Simulation summary

- L12 CoPt3, -1.5% (001) biaxial strain: hybrid DFT (HSE06) lowest zone-centre optic mode frequency (negative when imaginary) 110.0 cm^-1